- Ir2Pd (I4/mmm), ε_[001] = -3%, uniaxial: SCAN electronic DOS in a window of about ±0.2 eV centered on the Fermi energy 1.019 states/eV per atom, E_strained − E_unstrained 11.70 meV per atom, uniaxial stress σ (positive in tension) -9.307 GPa